First-principles data

Within HSE06+D3, CaN₂Cl₂ [C2/m, No. 12] is found to have a calculated E_gap of 7.22 eV. NaMoAl₂F₆ (sodium molybdenum aluminum fluoride) [Fm3̄m, No. 225] (using the NaMoTl₂F₆ cell parameters) was studied in SevenNet-0 (machine-learned potential) (remark: without LO-TO splitting), where its highest Γ-point phonon frequency equals 486 cm^-1. SnPSe [Immm] was studied in DFT (r2SCAN) (remark: without LO-TO splitting), where its highest Γ-point phonon frequency equals 741 cm^-1. PdNi₂AgCu₂ intermetallic [Cmmm, No. 65] was studied in MACE-MPA-0 (machine-learned potential), where its atomic volume equals 15.8 Å³ per atom. PdInSn intermetallic [P6₃mc, No. 186] was studied in PET-OMat-S (machine-learned potential), where its atomic volume equals 23.2 Å³ per atom. ZrAuRh intermetallic [I4mm, No. 107] was studied in DFT (r2SCAN), where its calculated E_gap equals 0.00 eV. CaF2-type Al₂Pt (ε_[111] = +2.4%, uniaxial) was studied in rVV10+SOC (remark: without LO-TO splitting), where its highest Γ-point phonon frequency equals 272 cm^-1. Within optB88-vdW, Ga₃In₂P₂As₃ [Imm2, No. 44] (biaxial ε∥ = +1%, (001) plane) is found to have an atomic volume of 25.5 Å³ per atom. Within PET-MAD-S 1.6 (machine-learned potential), Ga₃BP₄ [Amm2, No. 38] is found to have a G_Hill of 64.45 GPa, a polycrystalline Young's modulus (Hill) of 157.2 GPa, a Poisson's ratio from the Hill-averaged bulk and shear moduli of 0.219, a Vickers hardness (empirical model) of 9.731 GPa, an isotropic aggregate VP of 6.704 km s⁻¹ and a speed of sound (shear waves, polycrystal) of 4.020 km s⁻¹. Within DFT (PBEsol), Ti₂Mo₂Rh intermetallic [I4/mmm, No. 139] is found to have a bulk elastic modulus of 218 GPa. Within MACE-MPA-0+D3(BJ) (machine-learned potential), BiSnIn₅Sb₂Te [P1, No. 1] is found to have an atomic volume of 35.7 Å³ per atom. Within hybrid DFT (HSE06), BN [F4̄3m, No. 216] (biaxial ε∥ = +1.6%, (110) plane) is found to have a calculated E_gap of 5.75 eV. Experimentally, unstrained BN (cubic, F-43m) has a band gap of 6.0 eV. HfPd₂Si (hafnium palladium silicide) [P6₃/mmc, No. 194] (using the HfPd₂Al cell parameters) was studied in DFT (PBEsol), where its density of states within about 0.2 eV of the Fermi energy equals 0.607 states/eV per atom. Within DFT (r2SCAN), Ba₃SiSe₅ [I4/mcm, No. 140] is found to have an atomic volume of 30.5 Å³ per atom. Within DFT (PBEsol), PdLaGe₂Si [I4mm, No. 107] is found to have a density of states within about 0.2 eV of the Fermi energy of 0.263 states/eV per atom. CrC2 [P6/mmm] (on the lattice of CrB2) was studied in DFT-LDA, where its density of states within about 0.2 eV of the Fermi energy equals 0.788 states/eV per atom, its Fermi velocity averaged over the Fermi surface equals 4.079 10⁵ m/s, its DOS spin polarization near EF equals 33.02 % and its largest single-site spin moment (m_max) equals 1.532 μB.